SnBiSbTe4 (P2/m), sheet, 1 layer
functional: rVV10
electron effective mass: 0.10 m_0

ZnS$_2$C$_2$O$_6$F$_6$ (R$\bar{3}$)
functional: DFT (LDA)
electron effective mass: 2.04 m_0

InGa$_2$AlAs$_4$ (C2)
functional: r²SCAN+rVV10
electron effective mass: 0.07 m_0

LaNiO$_6$I (P312)
functional: hybrid DFT (HSE06)
electron effective mass: 0.71 m_0

BaSrSnTiO$_6$ (F$\bar{4}$3m)
functional: TASK
remark: doubtful
electron effective mass: 3.53 m_0

LaAlWO$_6$ (P312)
functional: DFT-PBEsol
electron effective mass: 1.17 m_0

MgZn3SeTe3 (Pmm2)
functional: hybrid DFT (HSE06)
electron effective mass: 0.15 m_0

CaCu$_2$SiSe$_4$ (I222)
functional: DFT (r2SCAN)
electron effective mass: 0.37 m_0